Computed values

| compound | symmetry | system | functional | remark | result |
|---|---|---|---|---|---|
| RuO2 | P42/mnm | bound S–vacancy pair, with the vacancy on the O site,, S neighboring 3 Ru and 1 O, vacancy creation included, reference states: S2(g) for added S, elemental oxygen for removed O | RPBE on rescaled r2SCAN geometries | not checked against measurements; run without spin, though r2SCAN would give the crystal moments | energy of solution ΔE_sol (ZPE not included) 2.06 eV; solution energy E_sol with r²SCAN ZPE 2.12 eV |
| NiSi2 | Fm-3m | point defect Al_Si | r2SCAN | not checked against measurements | dissolution energy of Al with elemental bulk Al and Si as reference states -0.93 eV |
| ZrSi2 | Cmcm | In on Zr's site | PBEsol on r2SCAN geometries | not checked against measurements | dissolution energy of In with elemental bulk In and Zr as reference states 5.19 eV |
| ZrN | Fm-3m | P trapped at a vacancy of Zr, P next to 1 N, including the vacancy's formation, P taken from P2 gas, removed Zr referred to the pure element | PBEsol on rescaled r2SCAN geometries | not checked against measurements | energy of solution ΔE_sol (ZPE not included) 5.01 eV; solution energy E_sol with r²SCAN ZPE 5.04 eV |
| an extra W atom in hydrogenated amorphous carbon (a-C:H) with 36% H | - | charge 0, mean over cells' lowest sites | r2SCAN | not checked against measurements; the glass is a bond-switching model; the glass settled further in some cells; an electronic state is unsure | solution energy referenced to bulk W 3.02 eV; solution energy referenced to the isolated W atom -4.90 eV |
| Ta2AlC | P63/mmc | bound B–vacancy pair, with the vacancy on the C site,, B coordinated by 6 Ta, vacancy formation energy included, referenced to α-rhombohedral B and elemental C | r2SCAN | not checked against measurements | energy of solution ΔE_sol (ZPE not included) 0.12 eV |
| OsAl | Pm-3m | point defect Sc_Al, Δμi ≤ 0 and vacancy E_f ≥ 0 as the only bounds on the rich limits, no limits from other compounds | PBEsol on r2SCAN geometries | not checked against measurements | dissolution energy of Sc from bulk Sc (Os-rich) -0.56 eV; dissolution energy of Sc from bulk Sc (Al-rich) 0.15 eV |
| rhodium interstitial in amorphous ZrO2 | - | charge state +2, EF at midgap, averaged over the lowest-energy site of each cell | HSE06 on r2SCAN geometries | not checked against measurements; a learned potential made the glass | solution energy referenced to the isolated Rh atom -3.64 eV |
| HfN | Fm-3m | point defect K_Hf, Δμi ≤ 0 and vacancy E_f ≥ 0 as the only bounds on the rich limits, no limits from other compounds | RPBE on r2SCAN geometries | not checked against measurements | dissolution energy of K from bulk K (Hf-rich) 3.51 eV; dissolution energy of K from bulk K (N-rich) 2.75 eV |
| Ni3Si | Pm-3m | point defect Sn_Si | PBEsol on r2SCAN geometries | not checked against measurements | dissolution energy of Sn with elemental bulk Sn and Si as reference states 1.70 eV |
| Nb-atom interstitial in amorphous SiCN:H film material with hydrogen concentration of 39 at.% | - | total cell charge 0, mean over cells of the lowest-energy site | r2SCAN+rVV10 on r2SCAN geometries | not checked against measurements; the glass is a bond-switching model | solution energy referenced to bulk Nb 1.92 eV; solution energy referenced to the isolated Nb atom -4.84 eV |
| cobalt interstitial in amorphous Zr2Al2O7 | - | total cell charge 0, mean over cells of the lowest-energy site | r2SCAN+rVV10 on r2SCAN geometries | not checked against measurements; a learned potential made the glass; charge or spin leaves the guest in some cells | solution energy referenced to bulk Co 2.31 eV; solution energy referenced to the isolated Co atom -2.58 eV |
| antimony interstitial in amorphous La2O3 | - | charge state -1, EF at midgap, averaged over the lowest-energy site of each cell | PBEsol on r2SCAN geometries | not checked against measurements; a learned potential made the glass; the glass settled further in some cells; this method may prefer other sites | solution energy referenced to bulk Sb 0.83 eV; solution energy referenced to the isolated Sb atom -2.27 eV |
| interstitial W atom in hydrogenated amorphous silicon containing 10 at.% hydrogen | - | charge state +2, EF at midgap, averaged over the lowest-energy site of each cell | HSE06 on r2SCAN geometries | not checked against measurements; a learned potential made the glass; charge or spin leaves the guest in some cells; an electronic state is unsure | solution energy referenced to the isolated W atom -6.44 eV |
| rhodium interstitial in amorphous MgSiO3 | - | charge state -1, EF at midgap, averaged over the lowest-energy site of each cell | DD-PBE0 on r2SCAN geometries | not checked against measurements; a learned potential made the glass | solution energy referenced to the isolated Rh atom 0.14 eV |
| Mo2C | Pbcn | point defect Zr_Mo, Δμi ≤ 0 and vacancy E_f ≥ 0 as the only bounds on the rich limits, no limits from other compounds | RPBE on r2SCAN geometries | not checked against measurements | dissolution energy of Zr from bulk Zr (Mo-rich) -0.79 eV; dissolution energy of Zr from bulk Zr (C-rich) -1.06 eV |
| Mo3Al | Pm-3n | point defect W_Al, Δμi ≤ 0 and vacancy E_f ≥ 0 as the only bounds on the rich limits, no limits from other compounds | RPBE on r2SCAN geometries | not checked against measurements | dissolution energy of W from bulk W (Mo-rich) 0.73 eV; dissolution energy of W from bulk W (Al-rich) 1.65 eV |
| Mo2N | I41/amd | point defect Ca_Mo | RPBE on r2SCAN geometries | not checked against measurements; the host's order may not be its lowest; the perfect host can distort, which makes this less sure; may not be converged with the cell's size | dissolution energy of Ca with elemental bulk Ca and Mo as reference states -0.28 eV |
| Ta2C | P-3m1 | interstitial Cl, most stable site, Cl taken from Cl2 gas | PBEsol on rescaled r2SCAN geometries | not checked against measurements; the lowest interstitial has a host atom off its site, which may take a high barrier to reach; in the undisturbed crystal it would dissolve less, bind to vacancies more strongly and perhaps move faster | energy of solution ΔE_sol (ZPE not included) 3.64 eV; solution energy E_sol with r²SCAN ZPE 3.70 eV |
| B-doped silica glass with B/Si = 4/15 (simulated as Si30B8O72) | - | one H2O molecule, guest in the most stable position of one cell, its centre 2.08 Å from the nearest atom of the empty glass, nearest guest–host pair O–B at 1.71 Å | r2SCAN+rVV10 | not checked against measurements; the glass is a bond-switching model | ΔE_sol (free gas → dissolved state, negative if exothermic) -0.58 eV; vibrational zero-point contribution to the solution energy E_sol 0.15 eV |
| Nb4N3 | I4/mmm | point defect Mn_N, most favorable crystallographically distinct site | optB86b-vdW on r2SCAN geometries | not checked against measurements | solution energy of Mn relative to bulk Mn and N2 6.15 eV |
| TaN | P-62m | point defect Li_Ta, lowest of the nonequivalent sites, elemental-reference or zero-vacancy-energy bounds for the rich limits, equilibrium with other compounds disregarded | optB86b-vdW on r2SCAN geometries | not checked against measurements; may not be converged with the cell's size | dissolution energy of Li from bulk Li (Ta-rich) 0.66 eV; dissolution energy of Li from bulk Li (N-rich) -2.02 eV |
| TiTaN2 | I41/amd | point defect Mn_Ti, ordered phase of the alloy | r2SCAN | not checked against measurements | dissolution energy of Mn with elemental bulk Mn and Ti as reference states 2.28 eV |
| HfC | Fm-3m | point defect Ag_Hf | PBEsol on r2SCAN geometries | not checked against measurements | dissolution energy of Ag with elemental bulk Ag and Hf as reference states 7.51 eV |